First-principles data

compound & system & theory & remark & result \\
\hline
clean InP(111)A-(2×2) surface & reaction GaCl3(g) → GaCl2* + Cl* (dissociative adsorption; GaCl2 goes to the P atom and Cl to the In atom) at two bonded surface atoms (bare In and bare P), slab model with a 1.80 nm² lateral cell & r2SCAN+rVV10 & - & Bader charge of the reacting In atom at the transition state 1.03 e; Bader charge of the reacting P atom at the transition state -0.89 e; Bader charge of the reacting Ga atom at the transition state 1.36 e; Bader charge of the reacting Cl atom at the transition state -0.64 e \\
α-cristobalite SiO2(101) surface with a single-silanol density of 4.9 nm⁻² & reaction O-InCl2* + Sb(SiMe3)3 → O-InCl(Sb(SiMe3)2)* + SiMe3Cl (ligand swap with a co-reactant; following O-H* + InCl3 → O-InCl2* + HCl; the grafted In is bonded to one O and one OH of the surface), slab model with a 1.63 nm² lateral cell & r2SCAN+rVV10 & - & Bader charge of the reacting In atom at the transition state 1.41 e; Bader charge of the reacting Cl atom at the transition state -0.72 e; Bader charge of the reacting Sb atom at the transition state -0.38 e; Bader charge of the reacting Si atom at the transition state 2.60 e \\
clean InAs(110) surface & etch step *InBr + Br2(g) → *InBr-Br + Br (on 1 As), where Br is shared with In (Br2 splitting its Br-Br bond; once the site has reacted with 1 Br2), periodic surface cell, 1.57 nm² in area & r2SCAN+rVV10 & the saddle covers only a later part of the step & Bader charge of the reacting In atom at the transition state 0.82 e; Bader charge of the reacting As atom at the transition state -0.61 e \\
clean InN(10-10) & reaction GaCl3(g) → GaCl2* + Cl* (dissociative adsorption; GaCl2 goes to the In atom and Cl to the N atom) at two top atoms that face each other across a trough (bare In and bare N), 1.61 nm² cell & r2SCAN+rVV10 & a carrier lies partly on the slab's underside & Bader charge of the reacting In atom at the transition state 1.51 e; Bader charge of the reacting N atom at the transition state -1.06 e; Bader charge of the reacting Ga atom at the transition state 1.54 e; Bader charge of the reacting Cl atom at the transition state -0.23 e \\
otherwise clean InSb(110) surface & reaction PH3(g) + CH3* → PH2* + CH4(g) (exchange with a surface group; the molecule's H atom bonds to the surface group's C atom, and the rest of the molecule stays on the surface) at a surface In atom, neighbouring Sb capped by H, 1.80 nm² simulation cell & r2SCAN+rVV10 & - & Bader charge of the reacting In atom at the transition state 0.71 e; Bader charge of the reacting C atom at the transition state -0.41 e; Bader charge of the reacting P atom at the transition state 0.79 e; Bader charge of the reacting H atom at the transition state 0.18 e \\